MgHgZn3S5 in R3m, rhombohedral | r2SCANh | computed band gap Eg 2.00 eV
Mg3ZnSe4 in Cm | r2SCAN+D3(BJ) | computed band gap Eg 2.78 eV
HfZrN in P3m1, trigonal | TM | computed band gap Eg 0.00 eV
Ca2PdRh in Fm-3m, cubic | HSE06 | computed band gap Eg 0.00 eV
GaBNAs in P-6m2, hexagonal | LDA | computed band gap Eg 0.26 eV
In6PAs5 in C222 | PBE0 | computed band gap Eg 1.07 eV
Cd2ZnO3 in Cc, at 2.5 GPa | HSE06 | computed band gap Eg 1.28 eV
LiAgGa2S4 in I-42m, tetragonal, +1.2% biaxial strain in the (001) plane | HSE06 | computed band gap Eg 2.49 eV
HfRuRhGa in F-43m, cubic, +4.5% biaxial strain in the (001) plane, other dimensions held | rev-vdW-DF2 | computed band gap Eg 0.00 eV
Ga2Al4P3As3 in P3m1, trigonal | HSE06 | computed band gap Eg 1.95 eV
Mg2HgZn2Se5 in I-4m2, tetragonal, at 1.5 GPa | HSE06 | computed band gap Eg 1.99 eV
ZrF4 in Fddd, orthorhombic, on the lattice of PtF4 | HSE06 | computed band gap Eg 7.78 eV
In3GaAl2Sb6 in Cm, monoclinic | HSE06 | computed band gap Eg 0.75 eV
LaAuSe2 in C2/m, monoclinic, -3% biaxial strain in the (001) plane, other dimensions held | M05-2X | computed band gap Eg 4.21 eV
BeZn4S5 in I-4m2, tetragonal | PBEsol | computed band gap Eg 2.48 eV
Rh2ZnSi2 in P4/mbm, tetragonal | PBEsol | computed band gap Eg 0.00 eV
CMo2 in P-3m1, trigonal, +1.5% biaxial strain in the (10-10) plane, other dimensions held | PBEsol | computed band gap Eg 0.00 eV [observed: unstrained MoC0.5 (alloy, β, hexagonal, P63/mmc): band gap 0 eV (a metal, no gap)]
Pd3Sn in Pmmn, orthorhombic | r2SCAN+SOC | computed band gap Eg 0.00 eV
FePdNi4 in F-43m, cubic | mBEEF | computed band gap Eg 0.00 eV
MgCu2Ga2S5 in Cm, monoclinic | HSE06 | computed band gap Eg 1.70 eV
Mg4La5Y3 in I4/mmm | PBEsol | computed band gap Eg 0.00 eV
Cu2ZnCl4 in P-42m, tetragonal | DD-r2SCANH+SOC | computed band gap Eg 4.29 eV
ZrW2C in P63/mmc, hexagonal | r2SCAN | computed band gap Eg 0.00 eV
Pd3Mg in I4/mmm, tetragonal | HSE12s | computed band gap Eg 0.00 eV
Al5Sb3As2 in Cm, monoclinic, +2.25% biaxial strain in the (001) plane, other dimensions held | PBEsol | computed band gap Eg 1.02 eV
Lu2FeZnO6 in R-3 | PBEsol+SOC | computed band gap Eg 0.00 eV
CaScS2 in R-3m, rhombohedral | rev-vdW-DF2 | computed band gap Eg 0.00 eV
GePb10C in P3m1, trigonal | HSE06 | computed band gap Eg 0.00 eV
Cs2NaZnF6 in Fm-3m, cubic, at 8 GPa | PBEsol | computed band gap Eg 0.00 eV
La5YAu4Cd2 in I4mm, tetragonal, on the lattice of La5YAu4Zn2 | HSE06 | computed band gap Eg 0.00 eV
CaLaIn4 in Imm2, -3% uniaxial strain along [100], other dimensions held | PBEsol | computed band gap Eg 0.00 eV
Sr2CaO3 in P-3m1, trigonal, +0.5% biaxial strain in the (0001) plane | HLE17 | computed band gap Eg 4.32 eV